DFT results

At the PBEsol (partly with r2SCAN force constants) + T-matrix and Boltzmann transport level, a Fe substitutional on Ge (Fe_Ge) in zinc-blende GeSi (ordered approximant, q = -1 defect with 1 unpaired e⁻, 1E20 defects/cc, free-carrier scattering not included) (remark: the same calculation in r2SCAN missed its lab check on dopants that give free carriers; leaves out scattering by the defect's spin or reorientation; rough, as its electronic state depends on the k-points; the real, disordered material conducts heat much less well) shows a relative lowering of the 300 K lattice thermal conductivity of 71 % and a thermal resistivity increment ΔW (300 K) of 23 m K/kW.
According to DFT (r2SCAN), an interstitial F atom (F_i) in wurtzite GaN (P63mc, #186) (charge state -1) has an interatomic separation r(F-Ga) for the 3 Ga atoms closest to F of 1.98 Å, a spring constant along the F–Ga axis for each of the 3 nearest Ga atoms of 4.5 eV/Å², an interatomic separation r(F-N) for the 3 N atoms closest to F of 2.31 Å, a spring constant along the F–N axis for each of the 3 nearest N atoms of 7.0 eV/Å², an interatomic distance r between F and its 4th–6th closest N atoms of 2.43 Å and a F–N stretching force constant for the 4th to 6th nearest N atoms of 5.2 eV/Å².
According to ωB97X-D3(BJ), gaseous RuH2(chd)(CO)2 (chd: 1,3-cyclohexadiene) (remark: a species has a lower, rearranged form) has a dipole moment of 2.37 D.
At the r2SCAN + Kubo-Greenwood on PBEsol geometries level, randomly distributed Co vacancies in cobalt silicide CoSi2 (Fm-3m, #225) (c = 5.8/100 per lattice site, or 17% relative to Co sites only, static ions, directional average) (remark: not checked against measurements) shows a residual resistivity ρ_0 of 55.0 micro-ohm cm and a ρ_res/c (c = defect concentration) of 9.5 μΩ cm per % of sites.
According to hybrid DFT (HSE06), a N–vacancy defect pair (N_O–V_O) in cubic Y2O3 (ground-state configuration in each charge state) (remark: the supercell may bias an open shell's anisotropy; its two charges lie on unlike sites or axes; not checked against measurements) has a CTL (0/-1) referenced to the valence band edge, cell volume changed hydrostatically by -1.5% of 4.571 eV, a CTL (0/-1) referenced to the valence band edge, cell volume changed hydrostatically by +1.5% of 4.528 eV, an ε(0/-1) − E_VBM at -2% (001) biaxial strain, lowest-energy orientation of 4.554 eV, an ε(0/-1) − E_VBM at +2% (001) biaxial strain, lowest-energy orientation of 4.449 eV, a defect level E(0/-1) − E_v in the most stable orientation, uniaxially stressed along [110] to -1% strain of 4.553 eV and a defect level E(0/-1) − E_v in the most stable orientation, uniaxially stressed along [110] to +1% strain of 4.538 eV.
At the r2SCAN+rVV10//rev-vdW-DF2 level, CH(ads) on Pt(111) (remark: the same calculation in rev-vdW-DF2 missed its lab check) shows a formation energy relative to CH4(g) and H2(g) of 0.52 eV.
At the a mean-field microkinetic model on r2SCAN+rVV10//rev-vdW-DF2 (worse than guessing on published processes) level, thermal ALD of iridium from (ethylcyclopentadienyl)(1,3-cyclohexadiene)iridium(I) and N2H4 on Ir(111) (doses: 10 Pa for 2 s then 100 Pa for 10 s, with 5 s purges, chd: 1,3-cyclohexadiene) (remark: this model missed its lab check; the model has no sink for the precursor's carbon, so any that stays limits growth; self-limited growth) shows a net GPC (Ir, 400 °C) of 1.5 atoms/nm².
According to DFT (r2SCAN), an O atom (bonded to 3 In; 2.86 Å from the defect) at an O vacancy (charge +2; the missing O was bonded to 2 In and 1 Ga; nearest metals In at 2.2 Å, Ga at 2.3 Å, In at 2.6 Å, In at 3.0 Å and Ga at 3.4 Å) in amorphous In-Ga-Zn oxide (In:Ga:Zn = 3:2:1) (remark: such values missed their lab check; a learned potential made the glass) has a ¹⁷O NMR quadrupolar coupling parameter C_Q of 5.30 MHz and an asymmetry η_Q of the quadrupole coupling tensor of 0.07.
According to r2SCAN + T-matrix and Boltzmann transport, interstitial As in C (Fd-3m) (charge +2, 1 unpaired electron, no free-carrier scattering, 1e20 defects/cm³) (remark: this method missed its lab check on dopants that give free carriers; leaves out scattering by the defect's spin or reorientation) has a κ_lat at 300 K with defect-induced IFC changes alone (defect mass set to zero) of 558 W/mK.
At the r2SCAN+rVV10 level, a C atom (in C4H12NSi; bonded to 3 H and C; one of 3 alike) of the adsorbed product of the step O-H* + SiH2(NHtBu)2 → O-SiH2(NHtBu)* + tBuNH2 on amorphous SiO2 with 4.1 OH per nm² (coverage 0.69 per nm²) (remark: one small patch, and a learned potential made the glass; the surface is metastable, as it has a lower form; the product may have lower forms) shows a bonded C–H distance of 1.09 Å, a d_C-C of 1.52 Å and a height relative to the topmost heavy atom of the surface before adsorption of -0.3 Å.
At the harmonic transition-state theory on rev-vdW-DF2 level, *Al(C2H5)3Cl + *TaCl4 → *Al(C2H5)2Cl + *Ta(C2H5)Cl4 on Al-terminated Al3Ta(110) (remark: this method missed its lab check on barriers; the surface itself rearranges) shows a log10 of the reverse reaction rate per site in s⁻¹ at unit coverages and 300 °C of 0.5.
At the PBE0-D3(BJ)//ωB97X-D3(BJ) level, the gas-phase ion-pair formation e⁻ + InF3(thf) → InF2(thf)⁺ + F⁻ + e⁻ (thf: tetrahydrofuran) (remark: not checked against measurements) shows a 0 K thermochemical threshold energy of 8.60 eV.
According to hybrid DFT (HSE06), a regular silicon-silicon bond close to the Si(001)/nitrided SiO2 interface (in the silicon, 1.2 Å away from interface 1) (remark: one site in one model; shallow levels aren't counted) has an equilibrium charge state for any Fermi level position in the Si gap of 0.00 e.
At the ωB97M-V//ωB97X-D3(BJ) level, the gas-phase ion-pair formation e⁻ + NiCl2(NMe3) → NiCl2⁻ + NMe3⁺ + e⁻ (remark: not checked against measurements) shows a 0 K thermochemical threshold energy of 6.15 eV.
At the ωB97M-V//r2SCAN+rVV10 level, the etch reaction InF3(s) + TMEDA(g) → InF3(TMEDA)(g) (TMEDA = tetramethylethylenediamine) of InF3(s) (R-3c) (remark: only r2SCAN+rVV10 has a lab check's verdict) shows an overall reaction energy per removed atom of 1.03 eV.
At the HSE06 on r2SCAN geometries level, an O atom (bonded to 2 In and 1 Ga at 1.83 to 2.15 Å) in amorphous 2:2:1 indium-gallium-zinc oxide (non-defective cell, melt-quench realization 4) (remark: such values missed their lab check; a learned potential made the glass) shows a ¹⁷O NMR quadrupolar coupling parameter C_Q of -4.85 MHz.
At the transition-state theory on r2SCAN+rVV10 level, the reaction HfCl4 → HfCl3* + Cl* at a full inhibitor layer of pyridine (bound by pyridine → pyridine*; 2.5 per nm²), less one molecule per cell, on clean Ru(0001) (surface cell area 1.57 nm², p = 10 Pa) (remark: not checked against measurements; an unconfirmed saddle; the inhibitors move aside, over an unknown barrier; with estimated vibrations) shows an activation energy for reaction out of the adsorbed state from the Arrhenius equation at 250 °C of 1.04 eV, a log10 of the forward prefactor in s⁻¹ at 250 °C, with the adsorbed state as the initial state of 13.1, a log10(k/s⁻¹) from the adsorbed state at 250 °C of 3.1, a decadic logarithm of the reverse reaction rate constant, k in s⁻¹, at 250 °C of 4.0 and a base-10 logarithm of the per-site forward rate in s⁻¹ at 250 °C, assuming no reverse reaction of 3.1.
At the r2SCAN+rVV10//rev-vdW-DF2 level, SiHBr* → SiH* + Br* on the Si-terminated TaSi2(10-12) surface (remark: the same calculation in rev-vdW-DF2 missed its lab check; the surface itself rearranges) shows an intrinsic activation energy of the surface step, from the adsorbed reactant of 0.64 eV.
According to ωB97M-V/SMD//B3LYP-D4 with 12 explicit outer waters, the inner-sphere complexation of [Zn(H2O)6]²⁺ with Br⁻ in water to give [ZnBr(H2O)5]⁺ and H2O (remark: this method missed its lab check; the method's mean absolute error on like measurements is 1.8 log units) has a log₁₀ K_bind (25 °C) of -0.2 and a standard reaction Gibbs energy at 25 °C of 1.3 kJ mol⁻¹.
At the DD-r2SCAN level, a Sn–vacancy defect pair (Sn_Hf–V_O) in monoclinic HfO2 (P21/c, #14) (on O bonded to 3 Hf at 2.08 Å on average, magnetization 1 μB per cell at charge -1 and 0 μB per cell at charge -2) (remark: the host also self-traps holes; such values missed their lab check) shows a vertical transition energy for radiative hole capture, initial charge state -2 of 4.84 eV and a vertical hole photoionization energy of the defect in charge state -1 of 6.39 eV.
At the rev-vdW-DF2 on r2SCAN+rVV10 geometries level, the reaction Si-O + NH3 → Si-NH2 + H-O of one molecule with one Si-O bond in Si4O5N2 glass (site selected as typical, Si–O distance 1.61 Å, first shell of 3 O and 1 N for the attacked Si and 2 Si for the leaving O, Si–O–Si = 131°) (remark: barely checked against measurements; a learned potential made the glass; probably about 0.2 eV too low, to judge by coupled cluster on molecules; the attacked bond doesn't fully break) shows a relative TS energy ΔE_TS (w.r.t. the gas-phase reactant and guest-free glass) of 2.03 eV and an activation energy E_a from the lowest-energy pre-reaction state at the bond of 1.75 eV.
According to binary-encounter-Bethe (BEB) theory on Hartree-Fock orbitals with an ωB97M-V threshold, gaseous HfPh(OMe)3 (name: trimethoxo(phenyl)hafnium) (remark: not checked against measurements; Hartree-Fock's electronic state may differ from DFT's) has a ⟨σ_ion v⟩ for Maxwellian electrons at kT_e = 2 eV of 9.3e-16 m³/s, a ⟨σ_ion v⟩ for Maxwellian electrons at kT_e = 3 eV of 6.4e-15 m³/s, a ⟨σ_ion v⟩ for Maxwellian electrons at kT_e = 5 eV of 3.9e-14 m³/s and a ⟨σ_ion v⟩ for Maxwellian electrons at kT_e = 10 eV of 2e-13 m³/s.
According to hybrid DFT (HSE06), vacant O site near the boundary between non-crystalline HfO2 and non-crystalline In2O3 (6.5 Å from interface 1 in a-In2O3, coordinated by 4 In) (remark: one site in one model; one charge is only metastable; the glass itself may hold the carrier; a charge may be bound only by the small cell; a lower structure may be missing; this method missed its lab check) has a Franck–Condon (vertical) transition level from charge +1 to +2, above E_v of a-In2O3 of 2.06 eV, a relaxation energy after the vertical transition from charge +1 to +2 of 0.46 eV and a ΔQ (+2/+1) of 4.3 amu^½ Å.
At the PBEsol on r2SCAN+rVV10 geometries level, a free-standing (111) film of 8 cation layers cut from monoclinic (P21/c) Hf0.5Zr0.5O2 (Hf and Zr in alternate planes, with 4 × (O replaced by 2 F) on each face per 49 Å² cell) (remark: not checked against measurements) shows a surface energy σ (mean of both faces, relative to the crystal and free HF and H2O at 0 K) of -0.70 J m⁻², a relative energy (references: monoclinic P21/c bulk, free HF and free H2O, 0 K) of -133.7 meV per cation, an E(products) − E(reactants) per O replaced by 2 F when the clean slab reacts with HF and liberates H2O of -1.559 eV and an absolute vacuum-level difference between the two surfaces of 0.01 eV.
According to DFT (r2SCAN), a Ga atom (bonded to 4 O; 3.65 Å from the defect) at an O vacancy (charge +2; the missing O was bonded to 1 In, 2 Ga and 1 Zn; nearest metals Ga at 2.4 Å, Zn at 2.5 Å, In at 2.5 Å, Ga at 2.8 Å and Ga at 3.6 Å) in amorphous 1:2:1 indium-gallium-zinc oxide (remark: not checked against measurements; a learned potential made the glass; without the cell's charged background, about 0.2 eV higher per unit of positive charge; with the core hole its sign may differ) has an initial-state gallium 1s core-electron binding energy minus its mean value in the film without defects of -0.15 eV and a Ga 1s binding energy shift in the initial-state approximation, relative to the same atom without the defect of 0.15 eV.
At the DFT (r2SCAN) level, an O atom (bonded to 4 Zn; 2.87 Å from the defect) (the lower in shift of 2 such) at an O vacancy holding two H (charge +2; as one H on metal and a hydroxyl; the missing O was bonded to 2 Ga and 1 Zn; nearest metals Ga at 1.4 Å, Zn at 1.9 Å, Ga at 2.3 Å, Zn at 3.6 Å and Zn at 3.6 Å) in Ga-Zn-O in the amorphous phase (Ga:Zn at. ratio 1:5) (remark: not checked against measurements; a learned potential made the glass; includes a lasting rearrangement of the glass; without the cell's charged background, about 0.2 eV higher per unit of positive charge; with the core hole its sign may differ) shows an initial-state oxygen 1s core-electron binding energy minus its mean value in the film without defects of 0.09 eV and an O 1s binding energy shift in the initial-state approximation, relative to the same atom without the defect of 0.03 eV.
At the binary-encounter-Bethe (BEB) theory on Hartree-Fock orbitals with an ωB97M-V threshold level, gaseous GeBr2I2 (name: dibromodiiodogermane) (remark: not checked against measurements) shows a total electron-impact ionization cross section at 70 eV of 20.1 Å², a total electron-impact ionization cross section at 100 eV of 18.6 Å², a total electron-impact ionization cross section at 200 eV of 13.6 Å², a total electron-impact ionization cross section at 500 eV of 7.50 Å² and a total electron-impact ionization cross section at 1000 eV of 4.43 Å².
At the DFT (r2SCAN) level, polar orthorhombic (Pca21) HfO2 with B on 6.25% of the cation sites and compensating vacancies on 1.56% of the O sites (cell relaxed to zero stress, single Hf30B2O63 SQS, all units switched together through Pbcm, oxygen penetrating the cation planes) (remark: not checked against measurements) shows a ΔE_sw (switching barrier) of 228.3 meV per formula unit, a relative energy of the reversed state (initial state = 0, dopants not redistributed) of 20.7 meV per formula unit and a P_sp (half the switching charge along c) of 73.6 μC/cm2.
According to PBE0-D3(BJ) on r2SCAN+rVV10 geometries, the reaction Si-OH + HF → Si-F + H2O of one molecule with one Si-OH bond in amorphous SiO2 with one OH group to six Si (modelled as Si36O75H6) (at one 1.62 Å bond picked for a low transition state, with the attacked Si bonded to 4 O, and the leaving O to 1 H and 1 Si at an angle of 118° to the bond) (remark: the glass is a bond-switching model) has a calculated E_g(Γ) before the molecule arrives of 8.32 eV, a calculated Γ-point band gap of the supercell in the pre-reaction complex of 8.27 eV and a calculated zone-centre energy gap of the cell at the product geometry of 8.34 eV.
At the rev-vdW-DF2 level, the ring fragment cyclo[CCCHCHCHCH] bound to the Si-terminated (111) surface of C54-type TiSi2 shows a shortest C–Si bond length between adsorbate and surface of 1.89 Å, a shortest C–Ti bond length between adsorbate and surface of 2.47 Å and a longest C-C bond length in the adsorbate of 1.43 Å.
At the r2SCAN+rVV10 level, CF2 adsorbed on Ge(100)-(2×1), with one H on each dimer atom (coverage 0.78 per nm², reacted: CHF2 (with H from the surface, on Ge)) (remark: not checked against measurements; other products may be lower) shows a ΔE_ads, reactive, from the gas phase (exothermic < 0) of -2.70 eV.
According to DFT (r2SCAN), Au (fcc) sigma-7 (321)[-111] symmetric tilt grain boundary with Pb solute (solute swapped for an Au atom 2.0 Å from the plane of the boundary, one per 0.95 nm² of boundary area) (remark: this method missed its lab check) has a segregation energy from substitutional solution in bulk gold (negative when the solute is bound) of -0.47 eV.